Calculated properties

orthorhombic intermetallic YAg2 (space group Imma) / r²SCAN / unscreened intraband plasma energy 4.32 eV / lowest bare plasma energy over all polarisations 3.50 eV / lowest plasmon energy 10.04 eV / quasi-static Q_LSPR (−ε1/ε2) at 633 nm 1.3 / fraction of incident sunlight absorbed by an opaque specimen 31 % / daylight transmission at 10 nm thickness 44 %
rhombohedral intermetallic CoIr3 (space group R-3m) / r²SCAN / unscreened intraband plasma energy 7.89 eV / lowest bare plasma energy over all polarisations 6.33 eV / quasi-static Q_LSPR (−ε1/ε2) at 633 nm 0.79 / fraction of incident sunlight absorbed by an opaque specimen 22 % / daylight transmission at 10 nm thickness 12 % / width of the hyperbolic region 0.00 eV
orthorhombic ordered Mg0.5Zn1.5Cu (space group Cmcm) / r²SCAN / unscreened intraband plasma energy 6.91 eV / lowest bare plasma energy over all polarisations 5.88 eV / lowest plasmon energy 11.73 eV / quasi-static Q_LSPR (−ε1/ε2) at 633 nm 0.94 / fraction of incident sunlight absorbed by an opaque specimen 20 % / daylight transmission at 10 nm thickness 20 %
tetragonal yttrium chromium silicide (YCr2Si2) (space group I4/mmm) / r²SCAN / unscreened intraband plasma energy 3.10 eV / lowest bare plasma energy over all polarisations 2.65 eV / lowest plasmon energy 17.23 eV / fraction of incident sunlight absorbed by an opaque specimen 51 % / daylight transmission at 10 nm thickness 24 % / width of the hyperbolic region 0.00 eV
tetragonal intermetallic Sc2TaIr9 (space group P4/mmm) / r²SCAN / unscreened intraband plasma energy 5.36 eV / lowest bare plasma energy over all polarisations 4.99 eV / lowest plasmon energy 13.42 eV / fraction of incident sunlight absorbed by an opaque specimen 37 % / daylight transmission at 10 nm thickness 20 % / width of the hyperbolic region 0.00 eV
LaIrPtIn5 (space group Imm2) / r²SCAN / unscreened intraband plasma energy 4.39 eV / lowest bare plasma energy over all polarisations 3.87 eV / lowest plasmon energy 12.53 eV / quasi-static Q_LSPR (−ε1/ε2) at 633 nm 0.10 / fraction of incident sunlight absorbed by an opaque specimen 40 % / daylight transmission at 10 nm thickness 22 %
monoclinic copper tantalum selenide (CuTa2Se6) (space group C2/m) / r2SCAN+rVV10 / unscreened intraband plasma energy 2.17 eV / lowest bare plasma energy over all polarisations 1.06 eV / lowest plasmon energy 20.23 eV / fraction of incident sunlight absorbed by an opaque specimen 63 % / daylight transmission at 10 nm thickness 42 % / width of the hyperbolic region 0.38 eV
Y2RhPdGa4 (space group Amm2) / r²SCAN / unscreened intraband plasma energy 4.37 eV / lowest bare plasma energy over all polarisations 3.73 eV / lowest plasmon energy 14.00 eV / quasi-static Q_LSPR (−ε1/ε2) at 633 nm 0.14 / fraction of incident sunlight absorbed by an opaque specimen 43 % / daylight transmission at 10 nm thickness 30 %
trigonal calcium aluminum silicide (CaAlSi2) (space group P-3m1) / r²SCAN / unscreened intraband plasma energy 2.64 eV / lowest bare plasma energy over all polarisations 1.54 eV / lowest plasmon energy 14.67 eV / interband absorption onset energy 0.43 eV / fraction of incident sunlight absorbed by an opaque specimen 59 % / daylight transmission at 10 nm thickness 31 %
monoclinic intermetallic Ba2Pd2Al (space group C2/c) / r²SCAN / unscreened intraband plasma energy 2.43 eV / lowest bare plasma energy over all polarisations 1.71 eV / lowest plasmon energy 7.08 eV / quasi-static Q_LSPR (−ε1/ε2) at 633 nm 0.34 / fraction of incident sunlight absorbed by an opaque specimen 43 % / daylight transmission at 10 nm thickness 37 %
Mg3Ir3Si8 (space group F-43m) / r²SCAN / unscreened intraband plasma energy 2.16 eV / fraction of incident sunlight absorbed by an opaque specimen 53 % / daylight transmission at 10 nm thickness 32 % / ⟨ε2^inter⟩ (800–2500 nm) 17
tetragonal lanthanum iridium silver germanide (La2Ir3AgGe4) (space group P-4m2) / r²SCAN / unscreened intraband plasma energy 3.87 eV / lowest bare plasma energy over all polarisations 1.94 eV / lowest plasmon energy 15.40 eV / quasi-static Q_LSPR (−ε1/ε2) at 633 nm 0.30 / fraction of incident sunlight absorbed by an opaque specimen 42 % / daylight transmission at 10 nm thickness 40 %
cubic intermetallic Mn2VSn (space group Fm-3m) / r²SCAN / unscreened intraband plasma energy 2.84 eV / lowest plasmon energy 15.50 eV / fraction of incident sunlight absorbed by an opaque specimen 49 % / daylight transmission at 10 nm thickness 19 % / ⟨ε2^inter⟩ (800–2500 nm) 17
LaMgCu2Ga2 (space group P-3m1) / r²SCAN / unscreened intraband plasma energy 4.79 eV / lowest bare plasma energy over all polarisations 3.69 eV / lowest plasmon energy 13.14 eV / quasi-static Q_LSPR (−ε1/ε2) at 633 nm 0.13 / fraction of incident sunlight absorbed by an opaque specimen 40 % / daylight transmission at 10 nm thickness 30 %
cubic intermetallic ScMnPd2 (space group Fm-3m) / r²SCAN / unscreened intraband plasma energy 6.68 eV / lowest plasmon energy 9.60 eV / quasi-static Q_LSPR (−ε1/ε2) at 633 nm 0.23 / fraction of incident sunlight absorbed by an opaque specimen 36 % / daylight transmission at 10 nm thickness 52 % / ⟨ε2^inter⟩ (800–2500 nm) 8.4
monoclinic lanthanum palladium silicide (LaPdSi3) (space group P2/m) / r²SCAN / unscreened intraband plasma energy 3.60 eV / lowest bare plasma energy over all polarisations 2.35 eV / lowest plasmon energy 14.80 eV / fraction of incident sunlight absorbed by an opaque specimen 47 % / daylight transmission at 10 nm thickness 26 % / width of the hyperbolic region 0.00 eV